We ran HSE06 + Boltzmann transport with a constant mean free path on Pd₅Cu₅B₂ (F4̄3m) (r²SCAN geometry) (remark: the same calculation in r2SCAN missed its lab check; may not be converged) and found that its ordinary weak-field Hall coefficient at 295 K (negative if electron-like) is -5.95 ×10⁻¹⁰ m³/C.
When TiRuSi (Pnma) (r²SCAN meta-GGA geometry, axes labelled c, a, b from longest to shortest) is calculated with LAK + Boltzmann transport with a constant relaxation time (remark: the same calculation in r2SCAN missed its lab check on Hall coefficients for a constant mean free path; the mean Hall coefficient's sign depends on the scattering that is assumed), the ordinary weak-field Hall coefficient at 295 K (negative if electron-like) (field along a) is 29.8 ×10⁻¹⁰ m³/C, the ordinary weak-field Hall coefficient at 295 K (negative if electron-like) (field along b) is -4.67 ×10⁻¹⁰ m³/C, the ordinary weak-field Hall coefficient at 295 K (negative if electron-like) (field along c) is 0.230 ×10⁻¹⁰ m³/C and the ordinary weak-field Hall coefficient at 295 K (negative if electron-like) (averaged over directions) is 8.47 ×10⁻¹⁰ m³/C.
We ran r²SCAN + SOC + Boltzmann transport with a constant mean free path on ZrPtGe (Pnma) (r²SCAN meta-GGA geometry, axes labelled c, a, b from longest to shortest) (remark: the same calculation in r2SCAN missed its lab check; its Fermi surface is small, so slight doping could change this greatly) and found that its ordinary weak-field Hall coefficient at 295 K (negative if electron-like) (field along a) is -271 ×10⁻¹⁰ m³/C, its ordinary weak-field Hall coefficient at 295 K (negative if electron-like) (field along b) is 39.7 ×10⁻¹⁰ m³/C, its ordinary weak-field Hall coefficient at 295 K (negative if electron-like) (field along c) is 125 ×10⁻¹⁰ m³/C and its ordinary weak-field Hall coefficient at 295 K (negative if electron-like) (averaged over directions) is -35.7 ×10⁻¹⁰ m³/C.
When Ti₃O (P3̄1c) (r²SCAN geometry) is calculated with PBEsol + Boltzmann transport with a constant mean free path (remark: the same calculation in r2SCAN missed its lab check; the mean Hall coefficient's sign depends on the scattering that is assumed; so anisotropic that a polycrystal's value can lie far from the mean), the ordinary weak-field Hall coefficient at 295 K (negative if electron-like) (field along a) is -3.09 ×10⁻¹⁰ m³/C, the ordinary weak-field Hall coefficient at 295 K (negative if electron-like) (field along c) is 10.3 ×10⁻¹⁰ m³/C and the ordinary weak-field Hall coefficient at 295 K (negative if electron-like) (averaged over directions) is 1.37 ×10⁻¹⁰ m³/C.
When ZrRhGa (P6̄2m) (r²SCAN geometry) is calculated with r²SCAN + SOC + Boltzmann transport with a constant mean free path (remark: the same calculation in r2SCAN missed its lab check; so anisotropic that a polycrystal's value can lie far from the mean), the ordinary weak-field Hall coefficient at 295 K (negative if electron-like) (field along a) is -1.90 ×10⁻¹⁰ m³/C, the ordinary weak-field Hall coefficient at 295 K (negative if electron-like) (field along c) is 6.67 ×10⁻¹⁰ m³/C and the ordinary weak-field Hall coefficient at 295 K (negative if electron-like) (averaged over directions) is 0.954 ×10⁻¹⁰ m³/C.
When T2-phase Ta₅GeB₂ (r²SCAN geometry) is calculated with PBEsol + Boltzmann transport with a constant mean free path (remark: the same calculation in r2SCAN missed its lab check), the ordinary weak-field Hall coefficient at 295 K (negative if electron-like) (field along a) is 4.69 ×10⁻¹⁰ m³/C, the ordinary weak-field Hall coefficient at 295 K (negative if electron-like) (field along c) is 4.17 ×10⁻¹⁰ m³/C and the ordinary weak-field Hall coefficient at 295 K (negative if electron-like) (averaged over directions) is 4.51 ×10⁻¹⁰ m³/C.
We ran r²SCAN + SOC + Boltzmann transport with a constant mean free path on Pt₂Al (Pmma) (relaxed using the r2SCAN functional, b the shortest axis and a the longest) (remark: the same calculation in r2SCAN missed its lab check; the mean Hall coefficient's sign depends on the scattering that is assumed) and found that its ordinary weak-field Hall coefficient at 295 K (negative if electron-like) (field along a) is 10.6 ×10⁻¹⁰ m³/C, its ordinary weak-field Hall coefficient at 295 K (negative if electron-like) (field along b) is 5.04 ×10⁻¹⁰ m³/C, its ordinary weak-field Hall coefficient at 295 K (negative if electron-like) (field along c) is 34.3 ×10⁻¹⁰ m³/C and its ordinary weak-field Hall coefficient at 295 K (negative if electron-like) (averaged over directions) is 16.6 ×10⁻¹⁰ m³/C.
When B2 HfRu (r²SCAN geometry) is calculated with HSE06 + Boltzmann transport with a constant mean free path (remark: the same calculation in r2SCAN missed its lab check), the ordinary weak-field Hall coefficient at 295 K (negative if electron-like) is 5.11 ×10⁻¹⁰ m³/C.